DFT results

Q: What does r²SCAN give for the recoil ejection of GaF from the surface of rearranged form of bare β-Ga2O3(010), then modified (O replaced by 2 F: 0.7 per nm²) (whole GaF group kicked away from the surface along its normal, ligands shared with neighbours included, 3 Ga-O and 1 F-Ga surface bonds, Ga 0.53 Å below the topmost atom, 1.37 nm² slab cell at 0 K)?
A: The mean Bader charge on the bonded O neighbors before the kick is -1.23 e.